DFT results

| compound | space group | case | functional | remark | result |
|---|---|---|---|---|---|
| SiMeCl3 adsorbed on bare Ir(111) | - | coverage 0.98 per nm², reacted: split into SiCH3Cl2 (on Ir) and Cl (on Ir), 1 Si-Cl bond opened | rev-vdW-DF2 | the same calculation in r2SCAN+rVV10 missed its lab check; other products may be lower | ΔE<sub>ads</sub>, reactive, from the gas phase (exothermic < 0) -1.67 eV |
| aqueous conversion of [Ga(C3H6NO2)(H2O)4]²⁺ (octahedral, singlet, ligand bound by 1 amine N and 1 carboxyl O) to [Ga(C3H7NO2)(OH)(H2O)3]²⁺ (octahedral, singlet, ligand bound by 2 carboxyl O, protonated at amine N) | - | balanced by liquid water; ligand, in any protonation state: L-alaninate | ωB97M-V/SMD//B3LYP-D4 with no outer waters | not checked against measurements | standard-state Gibbs free energy change (25 °C) 15.5 kJ/mol |
| host Hf-O bond close to the interface of an amorphous HfO<sub>2</sub> film on amorphous InGa<sub>3</sub>Zn<sub>2</sub>O<sub>8</sub> | - | 3.0 Å into the amorphous HfO2 from interface 1, total charge 0, reaction: Hf-O + H2 → Hf-H + H-O | r²SCAN | one path at one site in one model; the reactants have a lower arrangement; the products have a lower arrangement; only H's modes are counted; not checked against measurements | forward-barrier shift from zero-point motion with hydrogen -0.082 eV; ZPE correction to E<sub>a</sub>,fwd with D in place of H -0.058 eV; ΔZPE‡_rev (H) -0.131 eV; change in reverse barrier height due to zero-point energy, D case -0.093 eV; ZPE correction to ΔE<sub>rxn</sub> with ordinary hydrogen (protium) 0.049 eV; zero-point energy correction to the reaction energy, with deuterium 0.034 eV |
| gas-phase dissociative ionization e⁻ + Ru(Me-amd)2 → Ru(Me-amd)⁺ + Me-amd + 2 e⁻ | - | Me-amd: N,N'-dimethylacetamidinato | ωB97M-V//ωB97X-D3(BJ) | not checked against measurements | thermochemical reaction threshold ΔE(0 K) 10.17 eV |
| gas-phase ion-pair formation e⁻ + GaH3(NCMe) → GaH2(NCMe)⁺ + H⁻ + e⁻ | - | NCMe: acetonitrile | CCSD(T)//ωB97X-D3(BJ) | not checked against measurements | thermochemical reaction threshold ΔE(0 K) 8.13 eV |
| a-SiN:H ([H] = 20 at.%, cell composition Si<sub>44</sub>N<sub>62</sub>H<sub>26</sub>) | - | reaction Si-N + H2O → Si-OH + H-N of one molecule with one Si-N bond, scission of a representative 1.71 Å bond, with 4 N around the attacked silicon and 3 Si around the leaving nitrogen, whose other bonds lie 111° and 131° from it | rev-vdW-DF2 on r2SCAN+rVV10 geometries | barely checked against measurements; the glass is a bond-switching model; other bonds change too; probably about 0.2 eV too low, to judge by coupled cluster on molecules; the attacked bond doesn't fully break | E<sub>TS</sub> (vs. free gas + empty glass) 1.97 eV; E<sub>act</sub> with respect to the molecule's most favorable state next to the bond 1.45 eV |
| the aqueous cleavage of the Si-O bond of Si(C(CH3)3)(OH)2-OSiH3 (a cluster model of a low-k film or a silane's monolayer) by OH⁻ | - | 3 further explicit waters, etchant at 1 mol/L, associative path | r2SCAN-D4/SMD//B3LYP-D4 | this method missed its lab check | G(reactant complex) − G(separated reactants) at 25 °C -18.2 kJ/mol; Gibbs free energy change at 25 °C from the separated reactants to transition state 1 (Si-O bond-forming step) 57.8 kJ/mol; G(adduct intermediate) − G(separated reactants) at 25 °C 38.6 kJ/mol; G<sub>rel</sub>(TS2) at 25 °C (Si–O bond rupture, isolated reactants = 0) 50.0 kJ/mol; free energy of the product complex with respect to the isolated reactants at 25 °C -17.6 kJ/mol |
| clean molybdenum (110) surface | - | reaction MoOCl4 → MoOCl3* + Cl* at a full inhibitor layer of butanal (bound by butanal → C4H7O* + ½ H2; 5.9 per nm²), less one molecule per cell,, supercell area 1.54 nm², p<sub>gas</sub> = 10 Pa | transition-state theory on r2SCAN+rVV10 | not checked against measurements; from a constrained structure, not a true saddle; the adsorbed precursor is ionized, so this holds only at about one per cell; the rate leaves out the wait in a deeper state, so may be far too fast; the top may be a constrained point on the way into the layer; with estimated vibrations | log10(ν / s⁻¹) of the reaction out of the adsorbed state at 400 °C 12.6; log10 of the forward rate constant from the adsorbed state (s⁻¹) at 400 °C 7.4 |
| BN | F-43m | O on N's site, charge 0, spin 1/2, about Td symmetry, nucleus: N with 4 B at 1.56 to 1.57 Å, 4.6 Å from the atom with the most spin, mean of 8 alike | HSE | this charge is never the stable one; may not be the lowest state of this charge; not fully relaxed; the cell is far too small for this state | ¹⁴N principal hyperfine coupling constant (smallest in magnitude) 8.74 MHz; ¹⁴N principal hyperfine coupling constant (middle by magnitude) 8.74 MHz; largest-magnitude principal value of the ¹⁴N hyperfine tensor 8.76 MHz; part of the ¹⁴N hyperfine constant a<sub>iso</sub> due to core-electron spin polarization 0.23 MHz |
| an extra Mg atom in hydrogenated amorphous silicon carbide (SiC:H) with 42% H | - | charge +2, mean over cells' lowest sites | r²SCAN | this method missed its lab check; the glass is a bond-switching model | shortest interatomic distance from Mg 1.92 Å |
| (100) crystal plane of beta-phase ZrF<sub>4</sub>, as a surface | - | reaction Zr(CH3)4* → Zr vacancy + Zr(CH3)4(g) at a top Zr atom (originally bonded to 6 F), lateral cell area of 1.54 nm² | rev-vdW-DF2//r2SCAN+rVV10 | not checked against measurements | etch product desorption energy 1.44 eV |
| gaseous SiF3I⁻ | - | doublet, anion of: trifluoroiodosilane | ωB97X-D3(BJ) | - | vibrational zero-point energy 0.231 eV; lowest harmonic frequency 104 cm^-1; highest normal-mode frequency (harmonic) 831 cm^-1 |
| conversion of surface-bound cyclo[C(CH)CCCCHCH] to cyclo[C(C)CCCCHCH] by O adatoms, with OH* as co-product, on Ru(10-15) | - | - | rev-vdW-DF2 | - | C-H separation at the saddle point for the dissociating bond 1.35 Å; transition-state H–O distance for the bond being formed 1.26 Å; magnitude of the TS imaginary frequency with the slab atoms held fixed 1519 cm^-1; Bader charge on the adsorbate in the transition state (net) -1.95 e; zero-point energy contribution to the forward activation barrier -0.14 eV |
| clean Si(001)-2×1, strained by +1.5% in its plane | - | reaction Sb (second layer) + Si (top layer) → Sb (top layer) + Si (second layer) (direct exchange between the top two layers; the two bonded atoms swap places directly, with no adatom or vacancy to help), 2.44 nm² cell | HSE06-D3(BJ)//r2SCAN+rVV10 | not checked against measurements; a bare dimer is flat rather than buckled in some state; its electronic state is in doubt; on this stretched face a flat dimer may be lower | energy change of the reaction -0.96 eV |
| rock-salt SnSb | Fm-3m | r2SCAN structure | r2SCAN with spin–orbit coupling | without dispersion, so weakly bound layers or chains may lie too far apart | ballistic-limit conductance per cross-sectional area, current crossing the (001) plane 0.651 ×10¹⁵ S/m²; ballistic-limit conductance per cross-sectional area, current crossing the (110) plane 0.752 ×10¹⁵ S/m²; ballistic-limit conductance per cross-sectional area, current crossing the (111) plane 0.804 ×10¹⁵ S/m² |
| a-InGaZnO (In:Ga:Zn = 1:1:2) | - | O atom (bonded to 1 In, 1 Ga and 2 Zn; 3.16 Å from the defect) at an O vacancy holding one H (charge +1; as H on metal; the missing O was bonded to 1 In, 1 Ga and 2 Zn; nearest metals Zn at 1.9 Å, Zn at 1.9 Å, In at 2.3 Å, Ga at 2.9 Å and Ga at 3.6 Å) | r²SCAN | such values missed their lab check; a learned potential made the glass | NQCC C_Q for ¹⁷O 3.95 MHz; asymmetry parameter η of the electric field gradient tensor 0.44 |